{"formula": "Li2CS2O", "sg": "Cc, No. 9", "xc": "GGA-PBEsol", "mean distance from O to its nearest neighbour [Å]": 1.294, "mean distance from S to its nearest neighbour [Å]": 1.721}